BaPt₄In₆ (P6̄m2) by r2SCAN => color coordinate L* 84, CIE a* -3, b* 15, C* (CIELAB color) 16
LaSiBi (Cmcm) by r2SCAN+rVV10 => color coordinate L* 73, CIE a* 1, b* -3, C* (CIELAB color) 3
Nd₂Te₅ (Cmcm) by r2SCAN+rVV10 => color coordinate L* 63, CIE a* 22, b* -2, C* (CIELAB color) 22
Ta4Co3 (P6/mmm) by r2SCAN => color coordinate L* 82, CIE a* 0.00, b* -2, C* (CIELAB color) 2
Ba₃Al₂SnSi (Imm2) by r2SCAN => color coordinate L* 70, CIE a* 0.00, b* -3, C* (CIELAB color) 3
Pd₈Zn (I4/mmm) by r2SCAN => color coordinate L* 86, CIE a* 0.00, b* 4, C* (CIELAB color) 4
AgNi2S4 (Fd-3m) by r2SCAN => color coordinate L* 72, CIE a* 1, b* 4, C* (CIELAB color) 4
Sr₃Pd₄Ge₄ (I4̄3m) by r2SCAN => color coordinate L* 78, CIE a* -3, b* 10, C* (CIELAB color) 11
TiTa₂Nb (Fm3̄m) by r2SCAN => color coordinate L* 72, CIE a* 5, b* -3, C* (CIELAB color) 6
Mn₂VAl (Fm3̄m) by r2SCAN => color coordinate L* 74, CIE a* -2, b* -5, C* (CIELAB color) 6
Hf₅TiC₆ (C2/m) by r2SCAN => color coordinate L* 72, CIE a* 1, b* 5, C* (CIELAB color) 5
ScCuZn₂ (Fm3̄m) by r2SCAN => color coordinate L* 74, CIE a* 9, b* 12, C* (CIELAB color) 15
YAg₂Sn₃Se₆ (C2/m) by r2SCAN+rVV10 => color coordinate L* 70, CIE a* -2, b* -5, C* (CIELAB color) 5
HfPdZnIn (F4̄3m) by r2SCAN => color coordinate L* 74, CIE a* 3, b* 5, C* (CIELAB color) 6
SrRuOsP2 (I-4m2) by r2SCAN => color coordinate L* 68, CIE a* 6, b* -1, C* (CIELAB color) 7
VAlB (Cmcm) by r2SCAN => color coordinate L* 77, CIE a* 0.00, b* 2, C* (CIELAB color) 2
YPdGe₂ (Cmcm) by r2SCAN => color coordinate L* 78, CIE a* -4, b* 5, C* (CIELAB color) 6
fluorite-type ytterbium dihydride by r2SCAN => color coordinate L* 36, CIE a* 32, b* -2, C* (CIELAB color) 32
LiBa₂Cu₃Sb₄ (P4̄m2) by r2SCAN => color coordinate L* 64, CIE a* 1, b* -9, C* (CIELAB color) 10
Pd2CuSn (Fm-3m) by r2SCAN => color coordinate L* 78, CIE a* -1, b* 22, C* (CIELAB color) 22
Sr2Rh3Ir (R-3m) by r2SCAN => color coordinate L* 86, CIE a* -3, b* 10, C* (CIELAB color) 10
HfTi5N4 (C2/m) by r2SCAN => color coordinate L* 78, CIE a* 1, b* 4, C* (CIELAB color) 4
Zr3AuC (Cmcm) by r2SCAN => color coordinate L* 76, CIE a* 0.00, b* 14, C* (CIELAB color) 14
Ca₅RhPd₂ (Pbam) by r2SCAN => color coordinate L* 77, CIE a* 1, b* 3, C* (CIELAB color) 3